Calculated properties

[r2SCAN] BaPPt (space group P-6m2, #187): spin polarisation of the current, negative for the minority spin = 0.0 %, lowest plasma frequency of any direction = 1.20 eV, highest plasma frequency of any direction = 5.66 eV, resistivity times mean free path = 16.9 10⁻¹⁶ Ω m², resistivity times mean free path, along the best axis = 11.9 10⁻¹⁶ Ω m², resistivity times mean free path, along the worst axis = 107.8 10⁻¹⁶ Ω m²
[r2SCAN] Pt2MnAl (space group Fm-3m): spin polarisation of the current, negative for the minority spin = 0.0 %, lowest plasma frequency of any direction = 5.19 eV, highest plasma frequency of any direction = 5.19 eV, resistivity times mean free path = 13.2 10⁻¹⁶ Ω m², resistivity times mean free path, along the best axis = 13.2 10⁻¹⁶ Ω m², resistivity times mean free path, along the worst axis = 13.2 10⁻¹⁶ Ω m²
[r2SCAN] Nb4NiSi (space group P4/mcc, #124): spin polarisation of the current, negative for the minority spin = 0.0 %, lowest plasma frequency of any direction = 2.22 eV, highest plasma frequency of any direction = 3.38 eV, resistivity times mean free path = 16.5 10⁻¹⁶ Ω m², resistivity times mean free path, along the best axis = 10.7 10⁻¹⁶ Ω m², resistivity times mean free path, along the worst axis = 22.5 10⁻¹⁶ Ω m²
[r2SCAN] Zr4ONCl4 (space group P-3m1): spin polarisation of the current, negative for the minority spin = 0.0 %, lowest plasma frequency of any direction = 0.10 eV, highest plasma frequency of any direction = 4.41 eV, resistivity times mean free path = 21.0 10⁻¹⁶ Ω m², resistivity times mean free path, along the best axis = 14.0 10⁻¹⁶ Ω m², root-mean-square Fermi velocity = 4.93 10⁵ m/s
[r2SCAN+rVV10] Ba2GeSi (space group Amm2, #38): spin polarisation of the current, negative for the minority spin = 0.0 %, root-mean-square Fermi velocity = 3.74 10⁵ m/s, lowest plasma frequency of any direction = 1.03 eV, resistivity times mean free path = 74.2 10⁻¹⁶ Ω m², resistivity times mean free path, along the best axis = 42.5 10⁻¹⁶ Ω m², resistivity times mean free path, along the worst axis = 159.8 10⁻¹⁶ Ω m²
[r2SCAN] NbNi3 (space group Pmmn): spin polarisation of the current, negative for the minority spin = 0.0 %, lowest plasma frequency of any direction = 2.72 eV, highest plasma frequency of any direction = 3.84 eV, resistivity times mean free path = 13.6 10⁻¹⁶ Ω m², resistivity times mean free path, along the best axis = 10.5 10⁻¹⁶ Ω m², resistivity times mean free path, along the worst axis = 22.7 10⁻¹⁶ Ω m²
[r2SCAN+rVV10] Nb2PTe2 (space group P-3m1, #164): spin polarisation of the current, negative for the minority spin = 0.0 %, root-mean-square Fermi velocity = 5.15 10⁵ m/s, lowest plasma frequency of any direction = 0.91 eV, resistivity times mean free path = 21.7 10⁻¹⁶ Ω m², resistivity times mean free path, along the best axis = 14.9 10⁻¹⁶ Ω m², resistivity times mean free path, along the worst axis = 271.2 10⁻¹⁶ Ω m²
[PBE] LuRh3B2 (space group P6/mmm): spin polarisation of the current, negative for the minority spin = 0.0 %, difference between the highest and the lowest plasma frequency = 4.67 eV